{"compound": "α-quartz SiO2", "space_group": "P3221", "system": "B on Si's site next to Ge on Si's site, charge -1, atom: O with 1 B at 1.49 Å and 1 Ge at 1.71 Å, 1.5 Å from the defect", "method": "HSE06 ΔSCF on r2SCAN geometries", "remark": "such values missed their lab check", "E_B(O 1s) − E_B(O 1s, perfect crystal) [eV]": -2.15}
{"compound": "the reaction CH2NH* → CH2N* + H* on Si-terminated CoSi2(111)", "method": "RPBE//rev-vdW-DF2", "transition-state energy relative to the adsorbed reactant [eV]": 1.43, "apparent activation energy relative to the gas-phase reactant [eV]": 0.55}